Simulation summary

gas-phase reaction Ni(MeCp)2 + NH3 → Ni(MeCp)(NH2) + MeCpH
functional: PBE0-D3(BJ)
remark: not checked against measurements
ΔS(298 K, 1 bar) for the reaction: 42 J/(mol K)

the gas-phase addition OsO4 + BCl3 → OsO3(BCl2O)Cl
functional: ωB97X-D3(BJ)
change in entropy from reactants to products at 298 K and 1 bar: -139.8 J/(mol K)
change in zero-point energy on reaction: 5.4 kJ mol⁻¹

gas-phase protolysis WH2Cp2 + HBr → WHCp2Br + H2
functional: ωB97X-D3(BJ)
change in entropy from reactants to products at 298 K and 1 bar: -24.7 J/(mol K)
change in zero-point energy on reaction: -5.7 kJ mol⁻¹